First-principles data

## Li2TaNbO6 in Imm2, no. 44
MACE-MPA-0 (machine-learned potential) results
remark: without LO-TO splitting
top zone-centre optical mode: 910 cm⁻¹